First-principles data

Within r²SCAN+rVV10, the anatase polymorph of TiO2 with 2 Al and 2 Ta incorporated substitutionally at Ti sites for every 8 formula units (most stable arrangement identified, cell fully relaxed at 0 GPa) (remark: this method missed its lab check; these methods wrongly put other TiO2 phases below rutile) is found to have an energy with the rutile phase taken as zero of 8.2 meV per formula unit.
Si-doped anatase TiO2 (2 Si replacing Ti per 8 f.u.) (single SQS, relaxed to zero stress) was studied in HSE06 on r²SCAN+rVV10 geometries (remark: the same calculation in r2SCAN+rVV10 missed its lab check; these methods wrongly put other TiO2 phases below rutile), where its energy with the rutile phase taken as zero equals -54.0 meV per formula unit.
oxygen-deficient brookite TiO2 with 1 O vacancy and 2 Ti-site B per 16 f.u. (most stable arrangement identified, cell fully relaxed at 0 GPa) was studied in r²SCAN+rVV10 (remark: this method missed its lab check; these methods wrongly put other TiO2 phases below rutile; the brookite cell's phonons weren't tested), where its energy with the rutile phase taken as zero equals 2.5 meV per formula unit.
α-PbO2-type TiO2 with 2 Dy for Ti and 1 O vacancy in 8 formula units (lowest arrangement found, stress-free) was studied in GGA-PBEsol (remark: the same calculation in r2SCAN+rVV10 missed its lab check; the α-PbO2-type cell is probably only metastable; the α-PbO2-type cell is partly reconstructed; these methods wrongly put other TiO2 phases below rutile; the α-PbO2-type cell's phonons weren't tested), where its energy with the rutile phase taken as zero equals -95.8 meV per formula unit.
Within r²SCAN+rVV10, α-PbO2-type TiO2 with 2 La for Ti and 1 W for Ti in 8 formula units (lowest arrangement found, stress-free) (remark: this method missed its lab check; the rutile cell is partly reconstructed; the α-PbO2-type cell is partly reconstructed; these methods wrongly put other TiO2 phases below rutile; the α-PbO2-type cell's phonons weren't tested) is found to have an energy with the rutile phase taken as zero of -256.3 meV per formula unit.
Within GGA-PBEsol, brookite TiO2 with 1 Sn for Ti in 16 formula units (stress-free) (remark: the same calculation in r2SCAN+rVV10 missed its lab check; these methods wrongly put other TiO2 phases below rutile; the brookite cell's phonons weren't tested) is found to have an energy with the rutile phase taken as zero of -30.8 meV per formula unit.
TiO2 in the α-PbO2 structure with 1 Ti replaced by Ca and 1 oxygen vacancy in a cell of 12 formula units (most stable arrangement identified, cell fully relaxed at 0 GPa) was studied in HSE06 on r²SCAN+rVV10 geometries (remark: the same calculation in r2SCAN+rVV10 missed its lab check; the rutile cell is partly reconstructed; the rutile cell can't hold a distortion that may lower it; the α-PbO2-type cell is partly reconstructed; these methods wrongly put other TiO2 phases below rutile; the α-PbO2-type cell's phonons weren't tested), where its energy with the rutile phase taken as zero equals -41.4 meV per formula unit.
Within HSE06 on r²SCAN+rVV10 geometries, anatase TiO2 co-doped with 2 Y on Ti and 2 F on O sites per 8 formula units (most stable arrangement identified, cell fully relaxed at 0 GPa) (remark: the same calculation in r2SCAN+rVV10 missed its lab check; the rutile cell is partly reconstructed; the anatase cell is partly reconstructed; these methods wrongly put other TiO2 phases below rutile) is found to have an energy with the rutile phase taken as zero of -155.0 meV per formula unit.
Within HSE06 on r²SCAN+rVV10 geometries, Hf-substituted α-PbO2-type TiO2 (1 Hf_Ti per 8 f.u.) (no external stress) (remark: the same calculation in r2SCAN+rVV10 missed its lab check; these methods wrongly put other TiO2 phases below rutile; the α-PbO2-type cell's phonons weren't tested) is found to have an energy with the rutile phase taken as zero of -20.8 meV per formula unit.
Within HSE06 on r²SCAN+rVV10 geometries, α-PbO2-type TiO2 with 2 N for O and 1 O vacancy in 16 formula units (lowest arrangement found, stress-free) (remark: the same calculation in r2SCAN+rVV10 missed its lab check; these methods wrongly put other TiO2 phases below rutile; the α-PbO2-type cell's phonons weren't tested) is found to have an energy with the rutile phase taken as zero of 12.1 meV per formula unit.
Within GGA-PBEsol, α-PbO2-type TiO2 with 1 Ca for Ti and 2 F for O in 16 formula units (lowest arrangement found, stress-free) (remark: the same calculation in r2SCAN+rVV10 missed its lab check; the rutile cell can't hold a distortion that may lower it; these methods wrongly put other TiO2 phases below rutile; the α-PbO2-type cell's phonons weren't tested) is found to have an energy with the rutile phase taken as zero of -26.4 meV per formula unit.
Within HSE06 on r²SCAN+rVV10 geometries, Ce-substituted α-PbO2-type TiO2 (1 Ce_Ti per 8 f.u.) (no external stress) (remark: the same calculation in r2SCAN+rVV10 missed its lab check; the α-PbO2-type cell is partly reconstructed; these methods wrongly put other TiO2 phases below rutile; the α-PbO2-type cell's phonons weren't tested) is found to have an energy with the rutile phase taken as zero of -48.0 meV per formula unit.
Within r²SCAN+rVV10, α-PbO2-structured TiO2 with 1 Ti replaced by Ta and 1 O replaced by N in a cell of 16 formula units (most stable arrangement identified, cell fully relaxed at 0 GPa) (remark: this method missed its lab check; these methods wrongly put other TiO2 phases below rutile; the α-PbO2-type cell's phonons weren't tested) is found to have an energy with the rutile phase taken as zero of -26.1 meV per formula unit.
Within HSE06 on r²SCAN+rVV10 geometries, baddeleyite-type TiO2 with 5 Hf for Ti in 8 formula units (single SQS, relaxed to zero stress) (remark: not checked against measurements; these methods wrongly put other TiO2 phases below rutile; the baddeleyite-type cell's phonons weren't tested) is found to have an energy with the rutile phase taken as zero of 8.8 meV per formula unit.
Within HSE06 on r²SCAN+rVV10 geometries, anatase TiO2 co-doped with 1 Sc on Ti and 1 F on O sites per 16 formula units (most stable arrangement identified, cell fully relaxed at 0 GPa) (remark: the same calculation in r2SCAN+rVV10 missed its lab check; these methods wrongly put other TiO2 phases below rutile) is found to have an energy with the rutile phase taken as zero of -78.2 meV per formula unit.
anatase TiO2 co-doped with 1 Ta on Ti and 1 N on O sites per 8 formula units (most stable arrangement identified, cell fully relaxed at 0 GPa) was studied in HSE06 on r²SCAN+rVV10 geometries (remark: the same calculation in r2SCAN+rVV10 missed its lab check; these methods wrongly put other TiO2 phases below rutile), where its energy with the rutile phase taken as zero equals -100.6 meV per formula unit.
Within HSE06 on r²SCAN+rVV10 geometries, α-PbO2-type TiO2 with 1 P for Ti and 1 N for O in 8 formula units (lowest arrangement found, stress-free) (remark: the same calculation in r2SCAN+rVV10 missed its lab check; these methods wrongly put other TiO2 phases below rutile; the α-PbO2-type cell's phonons weren't tested) is found to have an energy with the rutile phase taken as zero of 55.6 meV per formula unit.
anatase TiO2 with 4 Ga for Ti and 2 O vacancies in 8 formula units (lowest arrangement found, stress-free) was studied in GGA-PBEsol (remark: the same calculation in r2SCAN+rVV10 missed its lab check; the rutile cell is probably only metastable; the anatase cell is probably only metastable; the anatase cell is partly reconstructed; these methods wrongly put other TiO2 phases below rutile), where its energy with the rutile phase taken as zero equals -204.9 meV per formula unit.
the anatase polymorph of TiO2 with 1 Nd and 1 Ta incorporated substitutionally at Ti sites for every 8 formula units (most stable arrangement identified, cell fully relaxed at 0 GPa) was studied in HSE06 on r²SCAN+rVV10 geometries (remark: the same calculation in r2SCAN+rVV10 missed its lab check; functionals give different forms of the rutile cell; these methods wrongly put other TiO2 phases below rutile), where its energy with the rutile phase taken as zero equals -137.2 meV per formula unit.
Within GGA-PBEsol, anatase TiO2 co-doped with 1 Pb on Ti and 2 F on O sites per 8 formula units (most stable arrangement identified, cell fully relaxed at 0 GPa) (remark: the same calculation in r2SCAN+rVV10 missed its lab check; these methods wrongly put other TiO2 phases below rutile) is found to have an energy with the rutile phase taken as zero of -133.1 meV per formula unit.
oxygen-deficient brookite TiO2 with 1 O vacancy and 2 Ti-site Sc per 16 f.u. (most stable arrangement identified, cell fully relaxed at 0 GPa) was studied in HSE06 on r²SCAN+rVV10 geometries (remark: the same calculation in r2SCAN+rVV10 missed its lab check; the rutile cell can't hold a distortion that may lower it; these methods wrongly put other TiO2 phases below rutile; the brookite cell's phonons weren't tested), where its energy with the rutile phase taken as zero equals -46.7 meV per formula unit.
α-PbO2-structured TiO2 with 1 Ti replaced by Er and 1 O replaced by F in a cell of 8 formula units (most stable arrangement identified, cell fully relaxed at 0 GPa) was studied in HSE06 on r²SCAN+rVV10 geometries (remark: the same calculation in r2SCAN+rVV10 missed its lab check; these methods wrongly put other TiO2 phases below rutile; the α-PbO2-type cell's phonons weren't tested), where its energy with the rutile phase taken as zero equals -7.4 meV per formula unit.
Within GGA-PBEsol, the 16-formula-unit cell of α-PbO2-phase TiO2 containing 1 La and 1 Ta in place of Ti atoms (most stable arrangement identified, cell fully relaxed at 0 GPa) (remark: the same calculation in r2SCAN+rVV10 missed its lab check; the rutile cell is partly reconstructed; the rutile cell can't hold a distortion that may lower it; the α-PbO2-type cell is partly reconstructed; these methods wrongly put other TiO2 phases below rutile; the α-PbO2-type cell's phonons weren't tested) is found to have an energy with the rutile phase taken as zero of -62.8 meV per formula unit.
the 8-formula-unit cell of α-PbO2-phase TiO2 containing 1 Ba and 2 Ta in place of Ti atoms (most stable arrangement identified, cell fully relaxed at 0 GPa) was studied in HSE06 on r²SCAN+rVV10 geometries (remark: the same calculation in r2SCAN+rVV10 missed its lab check; the rutile cell is probably only metastable; the rutile cell is partly reconstructed; the α-PbO2-type cell is partly reconstructed; these methods wrongly put other TiO2 phases below rutile; the α-PbO2-type cell's phonons weren't tested), where its energy with the rutile phase taken as zero equals -48.8 meV per formula unit.
anatase TiO2 with 2 La for Ti and 1 O vacancy in 12 formula units (lowest arrangement found, stress-free) was studied in r²SCAN+rVV10 (remark: this method missed its lab check; the rutile cell is probably only metastable; the rutile cell is partly reconstructed; the rutile cell can't hold a distortion that may lower it; the anatase cell is partly reconstructed; these methods wrongly put other TiO2 phases below rutile), where its energy with the rutile phase taken as zero equals -51.6 meV per formula unit.
Within HSE06 on r²SCAN+rVV10 geometries, TiO2 in the α-PbO2 structure with 2 Ti replaced by Dy and 1 oxygen vacancy in a cell of 16 formula units (most stable arrangement identified, cell fully relaxed at 0 GPa) (remark: the same calculation in r2SCAN+rVV10 missed its lab check; the rutile cell is partly reconstructed; the rutile cell can't hold a distortion that may lower it; the α-PbO2-type cell is partly reconstructed; these methods wrongly put other TiO2 phases below rutile; the α-PbO2-type cell's phonons weren't tested) is found to have an energy with the rutile phase taken as zero of -33.4 meV per formula unit.
the 8-formula-unit cell of α-PbO2-phase TiO2 containing 1 Be and 1 W in place of Ti atoms (most stable arrangement identified, cell fully relaxed at 0 GPa) was studied in GGA-PBEsol (remark: the same calculation in r2SCAN+rVV10 missed its lab check; the rutile cell is partly reconstructed; the α-PbO2-type cell is partly reconstructed; these methods wrongly put other TiO2 phases below rutile; the α-PbO2-type cell's phonons weren't tested), where its energy with the rutile phase taken as zero equals -17.6 meV per formula unit.
Within r²SCAN+rVV10, oxygen-deficient brookite TiO2 with 1 O vacancy and 2 Ti-site Sc per 8 f.u. (most stable arrangement identified, cell fully relaxed at 0 GPa) (remark: this method missed its lab check; these methods wrongly put other TiO2 phases below rutile; the brookite cell's phonons weren't tested) is found to have an energy with the rutile phase taken as zero of 11.7 meV per formula unit.
oxygen-deficient brookite TiO2 with 1 O vacancy and 2 Ti-site Bi per 16 f.u. (most stable arrangement identified, cell fully relaxed at 0 GPa) was studied in r²SCAN+rVV10 (remark: this method missed its lab check; the rutile cell can't hold a distortion that may lower it; these methods wrongly put other TiO2 phases below rutile; the brookite cell's phonons weren't tested), where its energy with the rutile phase taken as zero equals -48.3 meV per formula unit.
Within GGA-PBEsol, TiO2 in the α-PbO2 structure with 2 Ti replaced by Y and 1 oxygen vacancy in a cell of 12 formula units (most stable arrangement identified, cell fully relaxed at 0 GPa) (remark: the same calculation in r2SCAN+rVV10 missed its lab check; the rutile cell can't hold a distortion that may lower it; the α-PbO2-type cell is partly reconstructed; these methods wrongly put other TiO2 phases below rutile; the α-PbO2-type cell's phonons weren't tested) is found to have an energy with the rutile phase taken as zero of -69.0 meV per formula unit.
anatase TiO2 co-doped with 1 N substituting for O and 1 interstitial H per 16 formula units (most stable arrangement identified, cell fully relaxed at 0 GPa) was studied in r²SCAN+rVV10 (remark: this method missed its lab check; the rutile cell can't hold a distortion that may lower it; these methods wrongly put other TiO2 phases below rutile), where its energy with the rutile phase taken as zero equals -7.2 meV per formula unit.
Within r²SCAN+rVV10, anatase-phase TiO2 with 2 Al substituted for Ti and 1 O atom removed in a cell of 12 formula units (most stable arrangement identified, cell fully relaxed at 0 GPa) (remark: this method missed its lab check; these methods wrongly put other TiO2 phases below rutile) is found to have an energy with the rutile phase taken as zero of -23.5 meV per formula unit.